First-principles data

HSE06 run on diamond cubic silicon [Fd-3m, no. 227], substitutional Zn, charge -1, spin 1/2, about Cs symmetry, nucleus: Si with 4 Si at 2.36 Å, 5.94 Å from the atom with the most spin, mean of 2 alike (remark: the isotropic part lacks core polarization) finished: ²⁹Si HFC A_xx (principal value of smallest magnitude) = -8.43 MHz, ²⁹Si hyperfine parameter A_2 (principal values ordered by magnitude) = -8.91 MHz, ²⁹Si A-tensor eigenvalue of greatest magnitude = -21.4 MHz
HSE06 run on 4H-silicon carbide [P6_3mc, no. 186], Si interstitial, 4H polytype, charge +3, spin 1/2, about C3v symmetry, nucleus: Si with 3 C at 1.83 Å and 6 Si at 2.36 to 2.37 Å, part of the defect and with the most spin (remark: this charge is never the stable one; the isotropic part lacks core polarization) finished: ²⁹Si HFC A_xx (principal value of smallest magnitude) = -1033 MHz, ²⁹Si hyperfine parameter A_2 (principal values ordered by magnitude) = -1033 MHz, ²⁹Si A-tensor eigenvalue of greatest magnitude = -1154 MHz
HSE06 run on beta-silicon nitride, Y substitutional on Si, charge -2, spin 1/2, about Cs symmetry, nucleus: Si with 4 N at 1.62 to 1.76 Å, 3.07 Å from the atom with the most spin, mean of 2 alike (remark: this charge is never the stable one; the isotropic part lacks core polarization) finished: ²⁹Si HFC A_xx (principal value of smallest magnitude) = -56.5 MHz, ²⁹Si hyperfine parameter A_2 (principal values ordered by magnitude) = -56.6 MHz, ²⁹Si A-tensor eigenvalue of greatest magnitude = -64.3 MHz
HSE06 run on α-quartz SiO2 [P3221], Al on Si's site next to interstitial H, charge +1, spin 1/2, about C1 symmetry, nucleus: Si with 4 O at 1.60 to 1.61 Å, 3.66 Å from the atom with the most spin (remark: HSE06, which gave the structure, may spread the hole too far; the isotropic part lacks core polarization) finished: ²⁹Si HFC A_xx (principal value of smallest magnitude) = 9.07 MHz, ²⁹Si hyperfine parameter A_2 (principal values ordered by magnitude) = 10.3 MHz, ²⁹Si A-tensor eigenvalue of greatest magnitude = 10.5 MHz